Within GGA-PBE, InLuGa$_{2}$O$_{6}$ [No. 146] (remark: doubtful: it includes the strain energy of another functional's geometry) is found to have a ΔE$_{mix}$ vs. R3 GaLuO$_{3}$ and R3 GaInO$_{3}$ of 8.187 meV atom⁻¹.